Computed values

PBE+D3(BJ) predicts that AlPS4 in P-42c ((001)-plane biaxial strain: +3%, cell clamped out of plane) has a total energy per atom referenced to zero strain of 9.286 meV atom⁻¹ and an average of the two in-plane principal stresses (tension taken as positive) of 2.031 GPa.
DFT-PBEsol predicts that AlGa2InO6 in Cm ((001)-plane biaxial strain: +1.6%, cell clamped out of plane) has a total energy per atom referenced to zero strain of 5.908 meV atom⁻¹ and an average of the two in-plane principal stresses (tension taken as positive) of 5.530 GPa.
DFT-PBEsol predicts that MoW2O9 in P-3m1 ((0001) in-plane biaxial strain of -0.75%) has a total energy per atom referenced to zero strain of 1.433 meV atom⁻¹ and an average of the two in-plane principal stresses (tension taken as positive) of -2.245 GPa.
WC gives ZnSiN2 in P3m1 (uniaxial [0001] strain of +1%, laterally clamped) a total energy per atom referenced to zero strain of 1.114 meV atom⁻¹ and a σ_uniaxial (tensile > 0) of 3.867 GPa.
SevenNet-0 (machine-learned potential) predicts that Mo2WSi6 in C222 ((010) in-plane biaxial strain of +1.5%) has a total energy per atom referenced to zero strain of 4.064 meV atom⁻¹ and an average of the two in-plane principal stresses (tension taken as positive) of 3.184 GPa.
DFT-PBE predicts that In3PAs2 in P3m1 (-2% uniaxial strain along [0001]) has a total energy per atom referenced to zero strain of 3.015 meV atom⁻¹ and a σ_uniaxial (tensile > 0) of -1.657 GPa.
PET-OMat-S (machine-learned potential) gives MnFePtNi9 in Amm2 (+4.5% uniaxial strain along [100], other dimensions held) a total energy per atom referenced to zero strain of 17.00 meV atom⁻¹ and a σ_uniaxial (tensile > 0) of 10.22 GPa.
PET-OMat-S (machine-learned potential) predicts that a sheet of HfSnSe2Te2 (+1% uniaxial strain in its plane, at right angles to a shortest lattice vector) has a total energy per atom referenced to zero strain of 0.337 meV atom⁻¹ and a uniaxial stress as force per unit width (positive for tension) of 0.220 N/m.
PET-OMat-S (machine-learned potential) predicts that MnLiAs in P4/nmm ((001) in-plane biaxial strain of +1%) has a total energy per atom referenced to zero strain of 1.382 meV atom⁻¹ and an average of the two in-plane principal stresses (tension taken as positive) of 1.491 GPa.
DFT-PBE predicts that SnGe2N4 in R3m ((0001) in-plane biaxial strain of +1.6%) has a total energy per atom referenced to zero strain of 7.600 meV atom⁻¹ and an average of the two in-plane principal stresses (tension taken as positive) of 6.797 GPa.
r2SCAN+D3(BJ) predicts that InSc2N3 in P-3m1 ((0001) in-plane biaxial strain of +3%) has a total energy per atom referenced to zero strain of 29.82 meV atom⁻¹ and an average of the two in-plane principal stresses (tension taken as positive) of 13.01 GPa.
PET-OMat-S (machine-learned potential) gives EuTe in Fm-3m (-1% uniaxial strain parallel to [111]) a total energy per atom referenced to zero strain of 0.445 meV atom⁻¹ and a σ_uniaxial (tensile > 0) of -0.391 GPa.
PET-OMat-S (machine-learned potential) gives OsCaBa2O6 in Fm-3m ((111) in-plane biaxial strain of +0.5%) (remark: not the ground state) a total energy per atom referenced to zero strain of 0.404 meV atom⁻¹ and an average of the two in-plane principal stresses (tension taken as positive) of 0.881 GPa.
DFT-PBEsol predicts that In2Sc5N7 in C2/m ((001) in-plane biaxial strain of -1.5%) has a total energy per atom referenced to zero strain of 7.651 meV atom⁻¹ and an average of the two in-plane principal stresses (tension taken as positive) of -6.949 GPa.
PET-OMat-S+D3(BJ) (machine-learned potential) gives 15R-ZnS (+4.5% [11-20]/[1-100] shear strain) a total energy per atom referenced to zero strain of 3.975 meV atom⁻¹ and a stress in shear of 1.469 GPa.
DFT-PBEsol gives SnGeO4 in Cmmm (+4.5% uniaxial strain parallel to [100]) a total energy per atom referenced to zero strain of 20.77 meV atom⁻¹ and a σ_uniaxial (tensile > 0) of 13.53 GPa.